chd adsorbed on Ir(211) (chd: 1,3-cyclohexadiene) was studied in detailed balance with unit sticking on r²SCAN+rVV10//rev-vdW-DF2 (remark: the same calculation in rev-vdW-DF2 missed its lab check on binding energies), where its log10 of the desorption rate constant in s⁻¹ at 200 °C equals -22.6, its log10 of the desorption rate constant in s⁻¹ at 300 °C equals -15.5 and its log10 of the desorption rate constant in s⁻¹ at 400 °C equals -10.5. Within RPBE, gallium(III) arsenide [#216] (uniaxial tension along [100] superimposed on a constant hydrostatic pressure of 4 GPa, other stress components relaxed, stress and strain relative to the hydrostatic state) is found to have a Cauchy stress at 15% tensile strain of 12.6 GPa, a Cauchy stress at 17.5% tensile strain of 14.4 GPa, a Cauchy stress at 20% tensile strain of 15.9 GPa, a Cauchy stress at 22.5% tensile strain of 17.0 GPa, a Cauchy stress at 25% tensile strain of 17.8 GPa and a Cauchy stress at 27.5% tensile strain of 18.4 GPa. Within CCSD(T)//ωB97X-D3(BJ), the gas-phase ion-pair formation e⁻ + EtNH2 → NHEt⁺ (rearranged) + H⁻ + e⁻ (parent molecule: ethylamine) (remark: not checked against measurements) is found to have a thermochemical reaction threshold ΔE(0 K) of 8.84 eV. The Al(Si)–O(i) center in c-silicon (charge 0, spin 1/2, about Cs symmetry, nucleus: Al with 1 O at 1.69 Å and 3 Si at 2.39 to 2.55 Å, part of the defect, 2.55 Å from the atom with the most spin) was studied in HSE06 (remark: this charge is never the stable one; probably depends on the cell's size; sensitive to the k-mesh; the isotropic part lacks core polarization), where its ²⁷Al isotropic hyperfine coupling constant equals -15.0 MHz and its axial hyperfine coupling constant b of ²⁷Al with A∥ = a + 2b equals 17.6 MHz. A Ga atom (neighbours O at 1.84, 1.84, 1.85 and 1.85 Å; nearest metal Ga at 2.88 Å; 5.58 Å from the defect) at an O vacancy (charge +1; the missing O was bonded to 1 In, 1 Ga and 2 Zn; nearest metals Zn at 2.1 Å, Ga at 2.2 Å, In at 2.4 Å, Zn at 2.9 Å and Zn at 2.9 Å) in low-density amorphous InGaZnO4 (4.75 g/cm³) was studied in r2SCAN (remark: not checked against measurements; a learned potential made the glass; this method's Ga and In couplings were 30 to 70% too small in two measured radicals; the isotropic part lacks core polarization; this form is never the stable one in HSE06), where its isotropic average Tr(A)/3 of the ⁶⁹Ga hyperfine tensor equals 78.4 MHz, its ⁶⁹Ga principal HFCC (smallest in magnitude) equals 75.3 MHz, its intermediate-magnitude principal component of the gallium-69 hyperfine interaction equals 75.4 MHz and its largest-magnitude principal value of the ⁶⁹Ga hyperfine tensor equals 84.5 MHz. Within a collision-limit estimate on ωB97M-V//PBE0-D3(BJ), the gas-phase reaction SiF3(OtBu) → SiF2(OtBu) + F (remark: not checked against measurements) is found to have a log10 of an upper bound on the high-pressure rate constant in s⁻¹ at 200 °C of -58.0, a log10 of an upper bound on the high-pressure rate constant in s⁻¹ at 300 °C of -44.8 and a log10 of an upper bound on the high-pressure rate constant in s⁻¹ at 400 °C of -35.5. The reaction O-AlMe(OiPr)* + H2O → O-Al(OH)(OiPr)* + CH4 (co-reactant's ligand exchange; following O-H* + AlMe2(OiPr) → O-AlMe(OiPr)* + CH4; the grafted Al is bonded to one O and one OH of the surface) on hydroxyl-terminated α-Al2O3(0001), 15.3 bridging OH per nm² (lateral cell area of 1.37 nm²) was studied in transition-state theory on ωB97M-V//r²SCAN+rVV10 (remark: r2SCAN+rVV10 missed its lab check on barriers), where its log rate (base 10, s⁻¹ per free site) with the gas at 1 Torr as the initial state, at 100 °C equals 1.0, its log rate (base 10, s⁻¹ per free site) with the gas at 1 Torr as the initial state, at 200 °C equals 1.1, its log rate (base 10, s⁻¹ per free site) with the gas at 1 Torr as the initial state, at 300 °C equals 1.2, its log rate (base 10, s⁻¹ per free site) with the gas at 1 Torr as the initial state, at 400 °C equals 1.3, its log10 of the rate coefficient in s⁻¹ for crossing the barrier out of the adsorbed state at 100 °C equals 2.3 and its log10 of the rate coefficient in s⁻¹ for crossing the barrier out of the adsorbed state at 200 °C equals 4.4. The reaction Si-O + H2O → Si-OH + H-O of one molecule with one Si-O bond in vitreous Y2Si2O7 (one representative site: d(Si–O) = 1.66 Å, attacked Si neighbors 4 O, leaving O neighbors 1 Si + 2 Y, ∠Si–O–X = 99°, 126° from this bond) was studied in transition-state theory on r²SCAN+rVV10 (remark: not checked against measurements; a learned potential made the glass; other bonds change too; includes the molecule's move from another atom, where it may react more easily; rough, as the saddle's unstable mode wasn't resolved; a higher saddle may lie on the way; no tunnelling or back reaction), where its decadic logarithm of the kinetic prefactor in s⁻¹ with the zero-point vibrational term at 25 °C equals 12.6, its decadic logarithm of the kinetic prefactor in s⁻¹ with the zero-point vibrational term at 400 °C equals 13.0 and its decadic logarithm of the kinetic prefactor in s⁻¹ with the zero-point vibrational term at 900 °C equals 13.1. an O vacancy near the o-Hf0.5Zr0.5O2(100)/a-SiO2 interface (distance from interface 1 into o-Hf0.5Zr0.5O2: 5.9 Å, site bonded to 1 hafnium and 2 zirconium atoms) was studied in r2SCAN (remark: one site in one model; shallow levels aren't counted), where its q_stable at EF = E_VBM of orthorhombic Hf0.5Zr0.5O2 equals 2 e and its stable charge state (EF at CBM of orthorhombic Hf0.5Zr0.5O2) equals -2 e. Within r2SCAN, interstitial C at the coincidence interface of C54 TiSi2(001) with Ta-terminated WC-type TaN(0001) (area per solute 1.38 nm², commensurate at 7:19 surface cells, twist angle of 4.2°, in-plane strains of -1.2% and -1.8% in TaN, lattice axes labelled a < b < c) (remark: not checked against measurements; an idealized interface, with no sites tried inside the TaN; the host has moments that may be an artifact) is found to have an E_seg at the most stable site, relative to a bulk TiSi2 interstitial site (negative = bound) of -2.18 eV. BaAs3 [#12] (crystal structure from r²SCAN, lattice constants ordered c < b < a) was studied in r²SCAN+SOC + Boltzmann transport with a constant relaxation time (remark: the same calculation in r2SCAN missed its lab check on Hall coefficients for a constant mean free path; without dispersion, so weakly bound layers or chains may lie too far apart; its Fermi surface is small, so slight doping could change this greatly; it has a gap, or nearly one, in some functional, so may be no metal; so anisotropic that a polycrystal's value can lie far from the mean), where its directional mean of the ordinary Hall coefficient for ωcτ ≪ 1 at 295 K (RH < 0 for electrons) equals -345 ×10⁻¹⁰ m³/C. Within ωB97M-V//ωB97X-D3(BJ), gaseous ZrCp (name: (cyclopentadienyl)zirconium) (remark: not checked against measurements; a ground state's spin is unsure; spin-contaminated) is found to have an electron affinity (vertical) of 0.60 eV and an adiabatic electron affinity (AEA) of 0.64 eV. Within HSE06-D3(BJ)//r²SCAN+rVV10, the reaction CH3* + H* → CH4(g) (recombinative desorption) at the two atoms of the upper terrace's last dimer (Si-CH3 and Ge-H) on Si(001)-(2×1):H surface with SB steps of the rebonded type, bare only at the reaction site (lateral cell area of 4.73 nm²) (remark: r2SCAN+rVV10 missed its lab check on barriers) is found to have an activation energy barrier (Ea) of 2.54 eV and a reverse activation energy from the adsorbed products of 1.18 eV. The 36 Ga atoms in amorphous In-Ga oxide (In:Ga = 1:1) (defect-free, quenched sample 4) was studied in r²SCAN with semicore states (remark: such values missed their lab check; a learned potential made the glass), where its mean absolute C_Q(⁷¹Ga) (all sites) equals 16.6 MHz, its mean absolute ⁷¹Ga C_Q of the 27 GaO4 sites equals 16.3 MHz and its mean absolute ⁷¹Ga C_Q of the 8 GaO5 sites equals 17.6 MHz. Within optB88-vdW//r²SCAN+rVV10, the reaction NH2* + ethanedithiol → C2H5S2* + NH3 (ethanedithiol = 1,2-ethanedithiol) on a-Si3N4 slab terminated by NH2 (4.3 nm⁻²) and NH (4.3 nm⁻²) (slab cell with a surface area of 1.16 nm²) (remark: not checked against measurements; its edge-sharing tetrahedra may be unusually reactive; one patch of a glass that a learned potential made; the gaseous product is hardly bound there; the slab has a lower form) is found to have a ΔE_rxn (separated reactants → adsorbed products) of -0.02 eV. Within rev-vdW-DF2 on r²SCAN+rVV10 geometries, one Ne atom in amorphous Si42C10O64 cell representing H-free SiOC with 9 at.% C (remark: not checked against measurements; the glass is a bond-switching model) is found to have a solution energy E_sol at the lowest-energy site (gas-phase reference, negative = bound, median over 5 simulation cells) of -0.10 eV.